{"formula": "Cs8Mg3Cd(SeO4)8·24H2O", "sg": "P-1", "xc": "r²SCAN", "theoretical density [g cm⁻³]": 3.03, "energy relative to competing phases [meV per atom]": -2, "cohesive energy Ec [eV/atom]": 3.70}
{"formula": "PtAl5", "sg": "I4/mcm", "xc": "r²SCAN", "vF (rms) [10⁵ m/s]": 7.68, "plasma frequency for light polarized along a [eV]": 2.90, "plasma frequency ωp along b [eV]": 2.90, "c-axis plasma energy ħω_p [eV]": 5.69}
{"formula": "CaLu2O4", "sg": "Pnma", "xc": "an optimally tuned hybrid (PBE-based)", "tuned fraction of short-range exact exchange [%]": 28.3, "mean-square spread of the Wannier orbital chosen for optimal tuning [Å²]": 1.16}
{"formula": "Ti3NiAl2C", "sg": "R3m", "case": "spin-paired calculation", "xc": "r²SCAN", "ΔEf [eV/atom]": -0.71}
{"formula": "cadmium orthosilicate", "sg": "Pnma", "xc": "r2SCAN+rVV10", "atomic volume [Å³ per atom]": 15.2}
{"formula": "Sr7Mg16NiP16", "sg": "Cm", "xc": "r2SCANh", "magnetic moment [μB per atom]": 0.00}
{"formula": "DyMg2Cr3S8", "sg": "R-3m", "xc": "r2SCAN+rVV10", "elastic shear modulus [GPa]": 31, "Young's modulus [GPa]": 81}
{"formula": "DyBiSe3", "sg": "Pnma", "xc": "a fit to the RPA's screening (on r2SCAN's bands)", "range-separation parameter μ [Å⁻¹]": 1.23}